CrFeAs in P-62m / GGA-PBE / E_f -0.1 eV per atom